DFT results

At the optB88-vdW level, Ba replacing Sr (Ba_Sr) in α-ThSi2-type strontium disilicide (1-in-10 replacement) shows an average DOS within approximately ±0.4 eV of the Fermi level of 0.310 states/eV per atom.
According to rSCAN, ScFe2SiC in Cmcm, no. 63 has an average DOS within approximately ±0.4 eV of the Fermi level of 0.785 states/eV per atom.
At the r2SCAN+SOC level, Mo replacing Ti (Mo_Ti) in Ti2CGe in R-3m, no. 166 (1-in-14 replacement) shows an average DOS within approximately ±0.4 eV of the Fermi level of 0.527 states/eV per atom.
At the HISS level, Ba2HfSe4 in I4/mmm, no. 139 shows a theoretical minimum direct energy gap of 1.723 eV and a harmonic average of the effective mass of holes over crystal directions of 0.703 m_e.
According to PET-MAD-S 1.6 (machine-learned potential), Pb2MgCdSn2Se6 in C2 has a cell volume per atom of 26.4 A^3/atom.
At the mBEEF level, Cs substituting for Ba (6-fold site) in Ba3SeO6 in R-3 (1 in 9) shows a substitution energy of 4.95 eV.
Experiment gives bulk Au2Al (phase not stated) a band gap of 0 eV (metallic, no gap). At the DFT-HSE06 level, a (010)-oriented surface of Au2Al in Cmc21, no. 36 (8.8 Å thick film) shows a theoretical Eg of 0.00 eV.
According to DFT-r2SCAN, a (11-20)-oriented surface of Sr2FeAuO6 in R-3, no. 148 (8.4 Å thick film) (remark: not the ground state) has an avg. NN distance rNN of 1.980 Å, a vertical distance between the film's topmost and bottommost nuclei of 8.029 Å and a minimum nearest-neighbour distance of 1.707 Å.
At the r2SCAN+D3(BJ) level, Hf4TiN5 in I4/m, no. 87 shows a heat of formation of -1.96 eV per atom.
According to HISS, O replacing Cl (O_Cl) in ThSe2Cl2 in C2/m, no. 12 (1-in-12 replacement) has a theoretical maximum gap around the Fermi energy of 1.506 eV, a total spin moment ms of the cell of 1 Bohr magnetons and a largest atomic spin magnetic moment of 0.097 Bohr magnetons.
According to N12, a (100)-oriented surface of Sc2NiIn2Sn4 in Cmmm, no. 65 (8.5 Å thick film) (remark: doubtful: it includes the strain energy of another functional's geometry) has a surface energy σ of 1.00 J m-2.
At the r2SCAN+rVV10 level, a neutral Mn-on-S antisite in MnS2O6F2 in P-3 (33-atom cell) shows a total spin moment ms of the cell of 16 Bohr magnetons and a largest atomic spin magnetic moment of 4.036 Bohr magnetons.
According to r2SCAN+SOC, La2YGaN in P4/mmm, no. 123 has an average DOS within approximately ±0.4 eV of the Fermi level of 0.469 states/eV per atom.
At the DFT-r2SCAN level, Te replacing Cu (Te_Cu) (site 1 of 2) in famatinite (Cu3SbS4) (1-in-12 replacement) shows an average DOS within approximately ±0.4 eV of the Fermi level of 0.328 states/eV per atom.
According to HISS, a (110)-oriented surface of LiTaIrAl in F-43m, no. 216 (15.1 Å thick film) has a work function of 3.86 eV.
At the r2SCAN+D3(BJ) level, Hf2SeTe3 in Pm shows a unit-cell edge length a of 6.690 Å, a lattice constant b of 3.918 Å, a c-axis lattice parameter of 6.782 Å, a ρ_calc of 7.649 g/cm3, an avg. NN distance rNN of 2.774 Å and an interaxial angle β in the conventional cell of 90.36 deg.
According to DFT-PBEsol, a (001)-oriented surface of Co8In in I4/mmm, no. 139 (7.1 Å thick film) has an average DOS within approximately ±0.2 eV of the Fermi level of 1.175 states/eV per atom, a spin polarization near EF of -69.66 % and a largest atomic spin magnetic moment of 1.813 Bohr magnetons.
At the DFT-r2SCAN level, In replacing Mg (In_Mg) (site 2 of 4) in Mg7ZnO8 in R-3m, no. 166 (4.76% In doping) (remark: doubtful) shows a total spin moment ms of the cell of 0.360 Bohr magnetons and a largest atomic spin magnetic moment of 0.130 Bohr magnetons.
According to MVS, Bi substituting for Te in Hf2Se3Te in C2/m (1 in 4) has an average DOS within approximately ±0.4 eV of the Fermi level of 0.136 states/eV per atom.
According to DFT-PBEsol, Sn replacing Zr (Sn_Zr) (6-fold site) in Zr3AlN2 in P63/mmc, no. 194 (1-in-24 replacement) (remark: doubtful: the cell's symmetry or starting geometry may have kept it from a lower structure) has an average DOS within approximately ±0.4 eV of the Fermi level of 0.455 states/eV per atom.
According to DFT-PBEsol, WSi3O8 in C222, no. 21 has an average distance from Si to its 6 nearest neighbors of 1.809 Å.
According to DFT-HSE06, the (100) surface of Rb4IrO4 in I4/m (8.2 Å film) (remark: not the ground state) has an electron affinity of 1.09 eV.
According to DFT-HSE06, Zn8SSe7 in R3m has a theoretical maximum gap around the Fermi energy of 2.445 eV and a theoretical energy of the lowest unoccupied state relative to the highest occupied state of 2.445 eV.
At the DFT-HSE06 level, Pt4Ni5 in C2/m, no. 12 shows a net magnetic moment μ of 0.71 μB/atom.